DFT results

formula  symmetry  method  heat of formation [eV atom⁻¹]
Co₁₇Y₂C  C2/m  DFT-r2SCAN  0.0
MgK₃Br₅  I4/mcm  r2SCAN+rVV10  -1.9
Pd₂Ca₃Si₂  Pbcm  DFT-r2SCAN  -0.8
AlZn₃Pt₂Li₂  P-4m2  DFT-r2SCAN  -0.7
SnTe₂  P2₁/m  r2SCAN+rVV10  -0.1
Ti₂ScSb  Cmcm  DFT-r2SCAN  -0.6
Ga₁₂AuY₄  Im-3m  DFT-r2SCAN  -0.6
Ca₂BO₃Cl  P2₁/c  DFT-r2SCAN  -3.1
Au₆RbCs₅  Immm  DFT-r2SCAN  -0.3
Pd₂SrF₁₁  I4/mcm  DFT-r2SCAN  -1.9
Sn₃FeSr  I4mm  DFT-r2SCAN  -0.2
CrV₃P₆O₂₄  R3  r2SCAN+U  -2.4
Al₂Ir₂NiMnV₂  P-4m2  DFT-r2SCAN  -0.6
AlSc₂Li₃S₆  C2/m  DFT-r2SCAN  -1.8
C₇H₃KN₂O₆  C2/c  r2SCAN+rVV10  -0.4
PaScNa₂S₄  P2/m  DFT-r2SCAN  -1.8
C₁₂H₁₂N₂  P-1  r2SCAN+rVV10  0.0
Co₅Si₂B  I4/mcm  DFT-r2SCAN  -0.3
Remeika phase Sn₁₃Co₄Sm₃  -  DFT-r2SCAN  -0.3
Ba₅Si₆  Cmmm  DFT-r2SCAN  -0.5
InSrBa  C2/m  DFT-r2SCAN  -0.4
PmAgNa₂Br₆  R3  r2SCAN+rVV10  -1.6
NaRaScB₂O₆  R-3  DFT-r2SCAN  -3.0
Ta₄Sb  I4/m  DFT-r2SCAN  0.0
VNaRb₂Se₄  Fddd  r2SCAN+rVV10  -1.2
NbOIBr2  C2  r2SCAN+rVV10  -1.4
CeLiKBr₆  P-31c  r2SCAN+rVV10  -1.8
K2Sc2ZrS6  C2/m  r2SCAN+rVV10  -2.0
La3Fe2Si7  Cmmm  DFT-r2SCAN  -0.4
Al₅Pt₂La  Immm  DFT-r2SCAN  -1.0
SnBaLi₂S₄  I-42m  DFT-r2SCAN  -1.5
ZnIr₂Ti₃  P4/mmm  DFT-r2SCAN  -0.7